Compound	Case	Functional	Remark	Result
B1 MgO	Ga_Mg defect, charge 0, spin 1/2, about Oh symmetry, nucleus: Mg with 6 O at 2.10 to 2.11 Å, 2.99 Å from the atom with the most spin, mean of 12 alike	PBEsol on HSE06 geometries	this charge is never the stable one; the isotropic part lacks core polarization	A_iso(²⁵Mg) -1.78 MHz; anisotropic ²⁵Mg hyperfine coupling constant b (A∥ = a + 2b) -0.08 MHz
a 4-atom Ni cluster on Si(111), with one CH3 on each top Si atom	lowest flat-lying form	r2SCAN+rVV10	an atom lies within the surface; the lowest form lies wholly beneath the top layer; the flat form isn't level	closest contact with a surface Si atom 2.25 Å; cluster net charge from Bader analysis -1.40 e; energy to detach the cluster from the support with its shape held frozen (positive if bound) 13.03 eV
reaction AlH2(Cp)* → AlH(Cp)* + H* on Al-terminated Ni2Al3(10-11)	-	harmonic transition-state theory on RPBE//rev-vdW-DF2	-	log10 of the reverse rate coefficient in s⁻¹ per surface site at 300 °C, for unit coverages of the reacting species 8.8; log10 of the reactive uptake coefficient per gas-surface collision at T = 300 °C 0.0
reaction Rh(hfac)(CO)2(g) + 3/4 Al(CH3)3(g) → Rh(s) + 3/4 Al(hfac)(CH3)2(g) + 1/2 CF3CHO(g) + 1/2 C2H4(g) + 2 CO(g)	hfac: hexafluoroacetylacetonate	ωB97M-V with measured sublimation enthalpies	this method missed its lab check	ΔH_298K for the reaction -0.86 eV
amorphous Si3N4 with 4.3 NH2 and 4.3 NH per nm²	etch step (*N)2(*NH)Si(OH) + H2O(g) → (*N)(*NH)Si(OH)2 + *NH (H2O breaking the Si-N back bond (to *N), with a neighbouring group of the surface as the proton's relay), at the Si that starts bonded to O at 1.64, N at 1.71, N at 1.79 and N at 1.86 Å, whose 1.86 Å bond breaks, 1.16 nm² cell	r2SCAN+rVV10	not checked against measurements; its edge-sharing tetrahedra may be unusually reactive; one patch of a glass that a learned potential made; one site of one small amorphous model; the surface is metastable, as it has a lower form	ΔE_rxn from isolated reactants to product -1.94 eV
clustered-dopant tetragonal (P42/nmc) HfO2 with Y on 12.5% of cation sites and compensating vacancies on 3.12% of O sites, the dopants sitting on neighbouring sites	no applied stress or strain, modeled with a Hf28Y4O62 cell	GGA-PBEsol	the same calculation in r2SCAN+rVV10 missed its lab check; the tetragonal cell has distorted in this method	ΔE relative to the polar Pca2_1 phase -5.1 meV per formula unit
an extra Sr atom in hydrogenated amorphous silicon, with 10% H	charge +2, mean over cells	DD-PBE0 on r2SCAN geometries	not checked against measurements; a learned potential made the glass; a lower path may be missing; a saddle is unconfirmed	E_m (10 Å, from lowest-energy site) 2.96 eV
clean GaAs(110) surface	etch step *AsH2 + *AsH → *As + AsH3(g) (AsH3 forming from AsH2 and a neighbouring AsH; once the site has reacted with 3 HBr), lateral cell size: 1.35 nm²	r2SCAN+rVV10	not checked against measurements; a better way to the gas may need less; the product's form varies between like surfaces	desorption energy of the gas-phase product 1.03 eV